Computed values

| Formula | Symmetry | System | Method | Result | experimental value |
|---|---|---|---|---|---|
| Zr$_2$PtSi$_2$ | Immm, orthorhombic | - | r²SCAN | lattice constant a 3.796 Å; cell length b 5.392 Å; cell length c 8.269 Å; density 8.511 g cm⁻³; average nearest-neighbour interatomic distance 2.551 Å; mean nearest-neighbour (NN) distance of platinum for a coordination number of 4 2.429 Å | - |
| Pt$_6$SnPb$_5$ | R32, rhombohedral | -2.25% biaxial strain in the (0001) plane | r²SCAN | lattice constant a 7.263 Å; cell length c 16.81 Å; density 15.09 g cm⁻³; average nearest-neighbour interatomic distance 2.746 Å; minimum first-shell distance around Pb 2.758 Å; longest Pb–neighbour distance in the first coordination sphere 2.865 Å | - |
| Zr$_2$InN | P6$_3$/mmc, hexagonal | +0.75% uniaxial strain along [0001] | r²SCAN | lattice constant a 3.284 Å; cell length c 15.01 Å; density 7.372 g cm⁻³; average nearest-neighbour interatomic distance 2.490 Å; minimum first-shell distance around In 3.133 Å; longest In–neighbour distance in the first coordination sphere 3.284 Å | unstrained Zr2InN (MAX phase, P63/mmc): a = 3.27, c = 14.83 Å; unstrained Zr2InN (hexagonal, P63/mmc): density 7.53 g/cm³ (X-ray density) |
| GaAlSe3 | Cmc21 | - | r²SCAN+D3(BJ) | lattice constant a 3.778 Å; cell length b 19.52 Å; cell length c 6.180 Å; density 4.861 g cm⁻³; average nearest-neighbour interatomic distance 2.410 Å; mean nearest-neighbour (NN) distance of selenium for a coordination number of 3 2.494 Å | - |